Calculated properties

Task: estimate the DFT-r2SCAN result for Pb incorporated on the Ni sublattice in L10 NiFe (P4/mmm, no. 123) (substituted fraction x = 1/16).
Answer: mean density of states in a window of roughly ±0.4 eV centred on EF 0.606 states/eV per atom, spin polarization around the Fermi energy -51.59 % and largest local magnetic moment (spin contribution) 2.952 μ_B

Q: What does rev-vdW-DF2 give for Pd2NiSn4 (R-3m, no. 166)?
A: The mean density of states in a window of roughly ±0.4 eV centred on EF is 0.391 states/eV per atom.

Q: What does DFT-PBEsol give for a neutral Ta vacancy (8-fold site) in Ta5Si3N (P6_3/mcm, no. 193) (36-atom host supercell)?
A: The mean density of states in a window of roughly ±0.4 eV centred on EF is 0.391 states/eV per atom.

Q: What does TM give for NbPtSi (Pnma)?
A: The mean density of states in a window of roughly ±0.4 eV centred on EF is 0.560 states/eV per atom.

Task: estimate the DFT-PBEsol result for Al incorporated on the Sn sublattice (site 2 of 3) in Ir5Sn7 (I4mm, no. 107) (substituted fraction x = 1/21).
Answer: mean density of states in a window of roughly ±0.4 eV centred on EF 0.397 states/eV per atom

Task: estimate the DFT-PBEsol result for O substituting for N in LiUN2 (I41/amd) (1 in 16).
Answer: mean density of states in a window of roughly ±0.4 eV centred on EF 0.957 states/eV per atom, spin polarization around the Fermi energy 69.42 %, total spin moment ms of the cell 9 μ_B and largest local magnetic moment (spin contribution) 0.956 μ_B

Q: What does DFT-r2SCAN give for Li incorporated on the Al sublattice in Nb2AlC MAX phase (substituted fraction x = 1/8)?
A: The mean density of states in a window of roughly ±0.4 eV centred on EF is 0.385 states/eV per atom.

Task: estimate the DFT-r2SCAN result for Mg2LaSi2 (I4/mmm, no. 139).
Answer: mean density of states in a window of roughly ±0.4 eV centred on EF 0.415 states/eV per atom

Task: estimate the DFT-PBEsol result for Ba4Mg3 (I4/mmm, no. 139).
Answer: mean density of states in a window of roughly ±0.4 eV centred on EF 1.031 states/eV per atom

Task: estimate the DFT-HSE06 result for Co5CuAl6 (Cmmm, no. 65).
Answer: mean density of states in a window of roughly ±0.4 eV centred on EF 0.262 states/eV per atom, spin polarization around the Fermi energy -9.63 % and largest local magnetic moment (spin contribution) 1.272 μ_B

Task: estimate the r²SCAN+D4 result for B incorporated on the Si sublattice in CdSiAs2 (P-4m2, no. 115) (substituted fraction x = 1/8).
Answer: mean density of states in a window of roughly ±0.4 eV centred on EF 0.233 states/eV per atom

Q: What does DFT-r2SCAN give for Mo substituting for V in ZrNbV4 (F-43m) (1 in 16)?
A: The mean density of states in a window of roughly ±0.4 eV centred on EF is 1.463 states/eV per atom.

Q: What does DFT-r2SCAN give for a neutral Sn vacancy (site 1 of 5) in La3ScSn12 (P4/mmm, no. 123) (32-atom host supercell)?
A: The mean density of states in a window of roughly ±0.4 eV centred on EF is 0.525 states/eV per atom.

Task: estimate the optB88-vdW result for Fe incorporated on the Pt sublattice in Zr3Pt2AuAl3 (P31m, no. 157) (substituted fraction x = 1/6).
Answer: mean density of states in a window of roughly ±0.4 eV centred on EF 0.500 states/eV per atom

Q: What does DFT-r2SCAN give for Y6TaO12 (R-3, no. 148)?
A: The mean density of states in a window of roughly ±0.4 eV centred on EF is 0.566 states/eV per atom.

Q: What does rev-vdW-DF2 give for Zr substituting for Ta in Ta2Co (I4/mcm) (1 in 16)?
A: The mean density of states in a window of roughly ±0.4 eV centred on EF is 0.935 states/eV per atom.

Q: What does LAK give for Ge incorporated on the Ga sublattice (site 4 of 4) in Ga4AlAsSb4 (R3m, no. 160) (25% Ge doping)?
A: The mean density of states in a window of roughly ±0.4 eV centred on EF is 0.200 states/eV per atom.

Q: What does DFT-HSE06 give for Hg incorporated on the Al sublattice in Ta3AlC2 MAX phase (25% Hg doping)?
A: The mean density of states in a window of roughly ±0.4 eV centred on EF is 0.235 states/eV per atom.

Task: estimate the DFT-HSE06 result for Zn substituting for Pt (next to 2 Pt, 4 Si, 4 Ti and 2 Zr) in ZrTiPt2Si2 (Pmc21) (1 in 8).
Answer: mean density of states in a window of roughly ±0.4 eV centred on EF 0.295 states/eV per atom

Task: estimate the DFT-PBEsol result for Y8In3GaO2 (Pm, no. 6).
Answer: mean density of states in a window of roughly ±0.4 eV centred on EF 0.650 states/eV per atom and mixing energy relative to Y4In2O and Y4Ga2O in the P21/m structure -2.445 meV per atom

Q: What does rMS-RPBEl give for a neutral Ti-on-Nb antisite (site 1 of 2) in HfNb2TiO8 (Pmm2) (24-atom cell)?
A: The mean density of states in a window of roughly ±0.4 eV centred on EF is 0.195 states/eV per atom.

Q: What does HISS give for a neutral Al antisite on the Ni site in Ir2CoNiAl4 (P4/mmm, no. 123) (32-atom host supercell)?
A: The mean density of states in a window of roughly ±0.4 eV centred on EF is 0.199 states/eV per atom, the spin polarization around the Fermi energy is 30.26 %, the total spin moment ms of the cell is 4.157 μ_B and the largest local magnetic moment (spin contribution) is 1.514 μ_B.

Task: estimate the HISS result for O incorporated on the N sublattice (next to 6 Zr) in HfZr3N4 (P4/mmm, no. 123) (substituted fraction x = 1/16).
Answer: mean density of states in a window of roughly ±0.4 eV centred on EF 0.284 states/eV per atom

Task: estimate the r²SCAN+D3(BJ) result for a neutral Nb antisite on the W site (site 2 of 2) in NbW2MoSe8 (Cm, no. 8) (24-atom host supercell).
Answer: mean density of states in a window of roughly ±0.4 eV centred on EF 0.419 states/eV per atom